SevenNet-l3i5 (machine-learned potential) run on GaAlN2 in Cm, Cm order with 56% unlike pairs finished: configurational energy relative to the ordered Cm structure containing 50% unlike pairs = -0.163 meV atom⁻¹
PBE run on Sn3Si5Ge8 in Cm, Cm order with 29% unlike pairs finished: configurational energy relative to the ordered Cm structure containing 50% unlike pairs = 7.530 meV atom⁻¹
LDA run on W4S5Se3 in Cm, Cm order with 25% unlike pairs (remark: doubtful: it includes the strain energy of another functional's geometry) finished: configurational energy relative to the ordered Cm structure containing 50% unlike pairs = 4.754 meV atom⁻¹
PBE run on W4S3Se5 in Cm, Cm order with 55% unlike pairs (remark: doubtful: it includes the strain energy of another functional's geometry) finished: configurational energy relative to the ordered Cm structure containing 50% unlike pairs = -1.195 meV atom⁻¹